{"compound": "RhNi7", "space_group": "Fm-3m", "system": "-2.4% biaxial strain in the (001) plane", "method": "DFT (LDA)", "DOS near E_F (about ±0.2 eV) [states/eV per atom]": 1.774, "spin polarisation of the electronic states near the Fermi level [%]": -48.07, "largest atomic spin magnetic moment [Bohr magnetons]": 0.724, "E_MCA (positive: easy axis, negative: easy plane) [meV atom⁻¹]": -0.022, "uniaxial magnetocrystalline anisotropy constant K_u (positive for easy axis) [MJ/m³]": -0.349, "orbital moment m_orb of the most strongly magnetic element [Bohr magnetons]": 0.039}